Computed values

N substituting for O near the a-SiO2/a-InGaZnO4 interface, a-InGaZnO4 side of interface 2, d = 1.1 Å / DFT-HSE06 (remark: one site in one model; one charge is only metastable; the defect moves or rebonds away from this site; includes a wider rearrangement of the stack; an unsure charge correction; this method missed its lab check) / thermodynamic transition level ε(+4/+3) relative to the valence band maximum of amorphous InGaZnO4: 5.01 eV
O vacancy with 2 neighboring O replaced by 2 N, near the a-Al2O3/a-InGaZnO4 interface, a-Al2O3 side of interface 1, d = 5.1 Å / TASK (remark: one site in one model; the glass itself may hold the carrier; the defect moves or rebonds away from this site; an unsure charge correction; the same calculation in HSE06 missed its lab check) / thermodynamic transition level ε(+6/+5) relative to the valence band maximum of amorphous InGaZnO4: 0.26 eV
near-interfacial V_O defect with one H atom added, a-HfO2 on a-InGaZnO4, a-InGaZnO4 side of interface 1, d = 0.8 Å / DFT-HSE06 (remark: one site in one model; a metastable level; the glass itself may hold the carrier; the passivant doesn't stay bonded at the defect; includes a wider rearrangement of the stack; this method missed its lab check) / thermodynamic transition level ε(+2/+1) relative to the valence band maximum of amorphous InGaZnO4: 1.66 eV